Computed values

formula & symmetry & system & method & CBM effective mass [mₑ] \\
\hline
potassium lithium tantalum oxide KLiTa$_{2}$O$_{6}$ & R3, #146 & -1.2% biaxial strain in the (0001) plane & rev-vdW-DF2 & 0.76 \\
scandium indium yttrium nitride Sc$_{2}$InY$_{2}$N$_{5}$ & Immm, #71 & - & DFT-r2SCAN & 0.35 \\
GeO$_{8}$Si$_{3}$ & C2, #5 & +1% biaxial strain in the (001) plane & RPBE & 0.92 \\
ScSn2NbO6 & P4/mmm & - & DFT-PBE & 0.43 \\